Computed values

[r2SCAN-D4//ωB97X-D3(BJ)] insertion TaCl5(g) + SiHCl(g) → Ta(SiHCl2)Cl4(g) (remark: the same calculation in ωB97M-V missed its lab check on transition metals' reaction enthalpies; an atom bridges the metal and another atom in the product): enthalpy of reaction at 298 K = -175.0 kJ/mol
[ωB97M-V//ωB97X-D3(BJ)] abstraction SiH(CH3)3(g) + F(g) → Si(CH3)3(g) + HF(g): enthalpy of reaction at 298 K = -160.8 kJ/mol, free enthalpy of reaction Δ_rG at 100 °C and 1 bar = -168.6 kJ/mol, free enthalpy of reaction Δ_rG at 200 °C and 1 bar = -170.6 kJ/mol, free enthalpy of reaction Δ_rG at 300 °C and 1 bar = -172.5 kJ/mol, free enthalpy of reaction Δ_rG at 400 °C and 1 bar = -174.4 kJ/mol
[CCSD(T)//ωB97X-D3(BJ)] TaI5 + H2O2 → Ta(OOH)I4 + HI (gas-phase protonolysis) (remark: the same calculation in ωB97M-V missed its lab check on transition metals' reaction enthalpies): enthalpy of reaction at 298 K = -35.1 kJ/mol
[PW6B95-D3(BJ)//ωB97X-D3(BJ)] ligand redistribution InHF2(g) + BH3(g) → InH2F(g) + BH2F(g) (remark: not checked against measurements): enthalpy of reaction at 298 K = -98.6 kJ/mol
[PBE0-D3(BJ)//ωB97X-D3(BJ)] gas-phase protolysis Pt(CH3)2(cod) + PH3 → Pt(CH3)(PH2)(cod) + CH4, cod: 1,5-cyclooctadiene (remark: the same calculation in ωB97M-V missed its lab check on transition metals' reaction enthalpies): enthalpy of reaction at 298 K = -93.2 kJ/mol
[r2SCAN-D4//ωB97X-D3(BJ)] ligand redistribution SiH3N(CH3)2(g) + SiCl(CH3)3(g) → SiH2ClN(CH3)2(g) + SiH(CH3)3(g) (remark: not checked against measurements): enthalpy of reaction at 298 K = 0.8 kJ/mol
[PW6B95-D3(BJ)//ωB97X-D3(BJ)] SiCl3CH3 + HCl → SiCl4 + CH4 (gas-phase protonolysis): enthalpy of reaction at 298 K = -73.8 kJ/mol
[r2SCAN-D4//ωB97X-D3(BJ)] gas-phase protolysis Rh(EtCp)(cod) + N2H4 → Rh(NH2NH)(cod) + EtCpH, EtCpH: 1-ethylcyclopentadiene, cod: 1,5-cyclooctadiene (remark: the same calculation in ωB97M-V missed its lab check on transition metals' reaction enthalpies): enthalpy of reaction at 298 K = 117.3 kJ/mol